{"compound": "NaPd5As2", "space_group": "Immm", "method": "DFT (r2SCAN)", "Drude plasma energy ħΩ_p [eV]": 3.57, "rms electron group velocity at EF [×10⁵ m/s]": 4.39, "ρλ [×10⁻¹⁶ Ω m²]": 18.9, "lowest plasma frequency ωp [eV]": 2.85, "maximum plasma frequency [eV]": 4.29, "resistivity × MFP along the best axis [×10⁻¹⁶ Ω m²]": 13.7}
{"compound": "SrMnRuP2", "space_group": "I-4m2", "method": "DFT (r2SCAN)", "abs(CQ) for Mn [MHz]": 24.5, "highest-frequency Mn NQR line [MHz]": 6.55, "principal EFG component Vzz at the Ru site [×10²¹ V/m²]": 3.77, "η of the EFG at Ru": 0.33, "abs(CQ) for Ru [MHz]": 42.0, "highest-frequency Ru NQR line [MHz]": 12.3}
{"compound": "Cu4FeS4", "space_group": "I-42m, no. 121", "method": "DFT (r2SCAN)", "Fe magnetic moment [μ_B]": 3.21, "S magnetic moment [μ_B]": 0.08}
{"compound": "Ni14RhPt", "space_group": "Amm2, no. 38", "method": "r2SCAN + spin-orbit coupling", "magneto-crystalline anisotropy energy density K_MCA [MJ/m³]": 0.79, "magnetic anisotropy ΔE [meV per magnetic atom]": 0.059, "μ₀H_a [T]": 2.6, "magnetic hardness parameter κ": 1.31, "theoretical maximum energy product [kJ/m³]": 114, "magnetization due to electron spin [T]": 0.76}
{"compound": "LuTiO3Br", "space_group": "C2/m", "method": "DFT (r2SCAN)", "Bader volume averaged over Lu sites [Å³]": 12.7, "Bader volume averaged over Ti sites [Å³]": 7.0, "Bader volume averaged over O sites [Å³]": 13.6, "Bader volume averaged over Br sites [Å³]": 30.7}
{"compound": "DyZn3P3", "space_group": "P63/mmc, no. 194", "method": "DFT (r2SCAN)", "shortest Zn–P bond length [Å]": 2.29, "shortest Dy–P bond length [Å]": 2.84}
{"compound": "Ba2SrRe2O9", "space_group": "R-3m", "method": "DFT (r2SCAN)", "shortest Re–O bond length [Å]": 1.83, "shortest Sr–O bond length [Å]": 2.71, "shortest Ba–O bond length [Å]": 2.81}
{"compound": "V4Cr2Si3C3", "space_group": "C2/c, no. 15", "method": "DFT (r2SCAN)", "number of electrons in occupied 3d states per V atom": 4.0, "occupied V 3d band centre relative to EF [eV]": -2.92, "number of electrons in occupied 3d states per Cr atom": 5.2, "occupied Cr 3d band centre relative to EF [eV]": -2.89, "number of electrons in occupied 3p states per Si atom": 2.8, "occupied Si 3p band centre relative to EF [eV]": -4.23}
{"compound": "VAl28", "space_group": "I-43m", "method": "DFT (r2SCAN)", "net magnetic moment μ [μB/atom]": 0.00}
{"compound": "Sr2PtAuIn4", "space_group": "Amm2", "method": "DFT (r2SCAN)", "calculated Eg [eV]": 0.00}
{"compound": "K2MgNp3O12", "space_group": "C2/m, no. 12", "method": "DFT (r2SCAN)", "energy above the convex hull [meV atom⁻¹]": 76, "cohesive energy per atom [eV/atom]": 5.52, "crystallographic density Dx [g cm⁻³]": 5.30, "formation energy per atom including spin-orbit coupling [eV/atom]": -2.761}
{"compound": "C28H22Cl4N2Pt", "space_group": "P-1, no. 2", "method": "r2SCAN+rVV10", "B/G": 2.33, "speed of sound (longitudinal) [km/s]": 3.15, "transverse sound velocity [km/s]": 1.64, "average speed of sound [km/s]": 1.84, "Debye temperature (ΘD) [K]": 241, "minimum lattice contribution to the thermal conductivity [W/(m·K)]": 0.69}
{"compound": "Rb2TlPaF8", "space_group": "I-4m2, no. 119", "method": "r2SCAN + spin-orbit coupling", "hole-band spin splitting [meV]": 1, "conduction-band spin splitting [meV]": 40}
{"compound": "ordered Mg0.25Hg0.75Cl2", "space_group": "R-3m, no. 166", "method": "r2SCAN+rVV10 shifted to the HSE06 gap", "index of refraction at 589 nm for light polarized perpendicular to the c-axis": 2.03, "nc(589 nm)": 1.96}
{"compound": "Er2FeGa8", "space_group": "P4/mmm", "method": "DFT (r2SCAN)", "V/N [Å³ per atom]": 17.6}
{"compound": "Hf6AlSn", "space_group": "P4/mmm, no. 123", "method": "DFT (r2SCAN)", "average QTAIM charge of Hf [e]": 0.41, "average QTAIM charge of Al [e]": -0.94, "average QTAIM charge of Sn [e]": -1.51}
{"compound": "Y2Fe2Rh2IrB4", "space_group": "Fmmm, no. 69", "method": "DFT (r2SCAN)", "E_form [eV/atom]": -0.60}
{"compound": "Ir2CrAl", "space_group": "I4/mmm", "method": "DFT (r2SCAN)", "real part of the dielectric function at 633 nm": 14, "imaginary permittivity ε″ at 633 nm": 29}
{"compound": "BiNb2O6", "space_group": "C2/m, no. 12", "method": "DFT (r2SCAN)", "elastic constant C44 [GPa]": 46.5, "elastic constant C55 [GPa]": 78.1, "elastic constant C66 [GPa]": 34.7, "elastic constant C15 [GPa]": 22.4, "elastic constant C25 [GPa]": 0.5, "elastic constant C35 [GPa]": -3.6}
{"compound": "Na3Li3CoF8", "space_group": "C2/m, no. 12", "method": "hybrid DFT (HSE06)", "calculated minimum direct band gap [eV]": 4.97}
{"compound": "K2Mn(SO4)2·2H2O", "space_group": "P-1, no. 2", "method": "r2SCAN + spin-orbit coupling", "magneto-crystalline anisotropy energy density K_MCA [MJ/m³]": 0.012, "magnetic anisotropy ΔE [meV per magnetic atom]": 0.017}
{"compound": "Ti2MnPd9", "space_group": "P4/mmm, no. 123", "method": "DFT (r2SCAN)", "d ln μ/d ln V of the magnetic moment μ": 0.21, "bulk modulus [GPa]": 181}
{"compound": "CoZr2S4", "space_group": "Cm", "method": "r2SCAN shifted to the HSE06 gap", "calculated absorption onset relative to the band gap [eV]": 0.81, "direct absorption edge (α = 10 μm⁻¹) [eV]": 1.16, "optical absorption coefficient for vertical transitions at a wavelength of 589 nm [per μm]": 34, "maximum theoretical PV efficiency for a 0.5-micrometer-thick absorber (direct absorption only) [%]": 1.6}
{"compound": "SrMo3O6(PO4)2", "space_group": "P21/m, no. 11", "method": "hybrid DFT (HSE06)", "largest unsigned sphere-projected magnetic moment among molybdenum sites [μ_B]": 0.39}
{"compound": "C16H18ClN3O2", "space_group": "P-1, no. 2", "method": "r2SCAN+rVV10", "E_form [eV/atom]": -0.21}
{"compound": "Yb2CoRuO6", "space_group": "P-1", "method": "r2SCAN+U", "DOS at the Fermi level [per eV per atom]": 0.92}
{"compound": "Zr5Bi2", "space_group": "C2/c, no. 15", "method": "DFT (r2SCAN)", "L*": 77, "a*": 1, "CIE b*": 1, "chroma C*": 1}
{"compound": "NbCoZn", "space_group": "P-62m, no. 189", "method": "DFT (r2SCAN)", "Curie–Weiss temperature [K]": -217}
{"compound": "BCl3", "space_group": "P63/m, no. 176", "method": "r2SCAN+rVV10 shifted to the HSE06 gap", "long-wavelength index of refraction": 1.66, "optical dielectric constant": 2.77, "refractive index at a wavelength of 589 nm": 1.68, "static electronic birefringence": 0.185, "Δn at 589 nm": 0.198, "νd": 46}
{"compound": "NbZn2", "space_group": "P63/mmc, no. 194", "method": "DFT (r2SCAN)", "incompressibility [GPa]": 155}
{"compound": "Hf2TiAl", "space_group": "Pmma, no. 51", "method": "DFT (r2SCAN)", "V/N [Å³ per atom]": 19.4}
{"compound": "Fe3Rh3Si2", "space_group": "R3m, no. 160", "method": "DFT (r2SCAN)", "V/N [Å³ per atom]": 12.6}